formula; space group; functional; remark; heat of formation [eV per atom]
CsRhTe2; #166; PBEsol; -; -0.6
SrPtAs2O8; #12; SevenNet-l3i5+D3(BJ) (machine-learned potential); -; -1.4
ZnGeS2; #160; SOGGA11; doubtful: it includes the strain energy of another functional's geometry; -0.2
HfPtZn2; #225; MACE-MPA-0 (machine-learned potential); -; -0.5
V2Se5; #11; r²SCAN+D3(BJ); -; -0.5
Mo3WSe12; P-1; r²SCAN; -; -0.2
WTi3C4; P-6m2; r²SCAN+D3(BJ)-ATM; -; -0.2
VPtNi; #187; r²SCAN+rVV10; -; -0.4
Ca2SnPb3Te6; C2; r²SCAN; -; -0.9
InRh2NiC; #123; LDA; -; -0.1
Au3Ag2In; #187; HSE06; -; 0.0
SnGeSi4; #119; PBEsol; -; 0.1
Sc5BN6; #10; HSE06; -; -1.4
Cs2Bi2O5; #1; LDA; doubtful: it includes the strain energy of another functional's geometry; -1.5
ScInAl2N4; #115; BLYP; -; -1.1
CsIrO2; #164; optB86b-vdW; -; -0.9
Na3SeO4F; #215; PBEsol; -; -1.7
In2Sn2IBr5; #8; PBEsol; -; -0.8
CsZnInBr6; P312; r²SCAN; -; -1.4
Hg2GeSnBi4; #82; r²SCAN+SOC; -; 0.1
CoGe2; Pnnm; r²SCAN; -; 0.1
AuAlS2; #140; LDA; doubtful: it includes the strain energy of another functional's geometry; -0.6
Zr3PtNi2Zn3; #189; HSE06; doubtful: it includes the strain energy of another functional's geometry; -0.6
MgSn2HgS4; #10; r²SCAN; -; -0.6
NaFeI4; #82; HSE06; -; -0.9
Li2ThGeSe2S2; #10; PET-MAD-S 1.6 (machine-learned potential); -; -1.4
Mo2AuC; P63/mmc; PBEsol; -; 0.0
Ba2IrPdO6; #225; PBEsol; "not the ground state; doubtful"; -1.6
stannite Cu2CdSiTe4; #121; PBEsol; -; -0.1
TaGeSi; #12; HSE06; doubtful: it includes the strain energy of another functional's geometry; -0.3
BaAg2Ga; #166; AM05; -; -0.3
ZnIn2SnN4; #82; PBEsol; -; 0.0